Computed values

Ti (P63/mmc), Li migration by the interstitial mechanism / PBEsol on r2SCAN geometries (remark: not checked against measurements; a lower path may be missing) / formation energy of the highest transition state for Li migration, referenced to bulk Li: 2.94 eV
wolfram (Pm-3n, no. 223), silver interstitial migration / r2SCAN meta-GGA (remark: not checked against measurements) / formation energy of the highest transition state for Ag migration, referenced to bulk Ag: 10.17 eV
tungsten silicide (I4/mmm, no. 139), rhodium interstitial migration / RPBE on r2SCAN geometries (remark: not checked against measurements; may not be converged with the cell's size) / formation energy of the highest transition state for Rh migration, referenced to bulk Rh: 6.89 eV